Computed values

We ran TASK on an O vacancy near the interface of HfO2 on SiO2 on Si(001) (0.1 Å into the amorphous HfO2 from interface 2, the first interface of SiO2 with HfO2, at a site bonded to 2 Hf + 1 Si) (remark: one site in one model; one charge is only metastable; the glass itself may hold the carrier; a nearby site is lower; a lower state of another sort isn't counted; not converged with the cell's size; the same calculation in HSE06 missed its lab check) and found that its Fermi energy relative to the Si VBM at which charge states 0 and -1 are equally stable is 1.32 eV.
We ran HISS on the nitrogen dangling bond (two silicon neighbors) with added hydrogen close to the interface between Si2N2O and (001) silicon (depth in a-Si2N2O = 0.4 Å, relative to interface 1) (remark: one site in one model; one charge is only metastable; a lower structure may be missing; the same calculation in HSE06 missed its lab check) and found that its Fermi energy relative to the Si VBM at which charge states +1 and 0 are equally stable is -0.45 eV.
When the near-interfacial P_Si defect with H incorporated in SiO2-on-Si(001) (located in Si, interface 1 at a distance of 3.7 Å) is calculated with r²SCAN (remark: one site in one model; a metastable level in HSE06; its depth differs with its charge; the same calculation in HSE06 missed its lab check), the Fermi energy relative to the Si VBM at which charge states +1 and 0 are equally stable is 0.00 eV.
We ran HISS on a near-interfacial V_Si center in a Si3N4-on-Si(001) stack (Δz = 3.8 Å into Si from interface 2, site with coordination 4 (all Si)) (remark: one site in one model; includes a wider rearrangement of the stack; not converged with the cell's size; the same calculation in HSE06 missed its lab check) and found that its Fermi energy relative to the Si VBM at which charge states +1 and 0 are equally stable is 0.14 eV.
We ran TASK on a Si_3≡Si• defect near the interface of the Hf0.5Zr0.5O2/SiO2/Si(001) stack (depth 0.7 Å in the Si, lower (001) face against SiO2, interface 4) (remark: one site in one model; one charge is only metastable; the same calculation in HSE06 failed its lab check) and found that its Fermi energy relative to the Si VBM at which charge states +1 and 0 are equally stable is -0.33 eV.
We ran HSE on V_N defect in the interface region of Si4O5N2 on Si(001) (d = 1.7 Å from interface 1 into a-Si4O5N2, local coordination 3 × Si) (remark: one site in one model; a metastable level; a lower state of another sort isn't counted; not converged with the cell's size; this method missed its lab check) and found that its Fermi energy relative to the Si VBM at which charge states 0 and -1 are equally stable is 0.28 eV, its CTL (0/-1) depth below the Si CBM is 0.84 eV, its (0/-1) charge transition level above the VBM of amorphous Si4O5N2 is 2.73 eV and its depth of the (0/-1) defect level below the conduction band edge of amorphous Si4O5N2 is 3.28 eV.
We ran r²SCAN on interstitial H near the Si(001)/HfO2 interface (0.3 Å into the Si from interface 1, the upper (001) face of Si against HfO2, bonded to 1 O at charge +1, bonded to 2 Hf at charge -1) (remark: one site in one model; one charge is only metastable; its depth differs with its charge; the same calculation in HSE06 missed its lab check) and found that its Fermi energy relative to the Si VBM at which charge states +1 and -1 are equally stable is 1.09 eV.
We ran HISS on an O vacancy near the interface of Al2O3 on Si(001) (4.3 Å into the amorphous Al2O3 from interface 1, the upper (001) face of Si against Al2O3, at a site bonded to 3 Al) (remark: one site in one model; a metastable level in HSE06; includes a wider rearrangement of the stack; an unsure charge correction; the same calculation in HSE06 missed its lab check) and found that its Fermi energy relative to the Si VBM at which charge states +1 and 0 are equally stable is 1.28 eV.
When a missing germanium atom near the interface of pseudomorphic Si0.5Ge0.5 on Si(001) (in the Si0.5Ge0.5, 4.9 Å away from interface 1, site bonded to 2 germanium and 2 silicon atoms) is calculated with HSE (remark: one site in one model; this method missed its lab check), the Fermi energy relative to the Si VBM at which charge states -1 and -2 are equally stable is 1.04 eV and the CTL (-1/-2) depth below the Si CBM is 0.09 eV.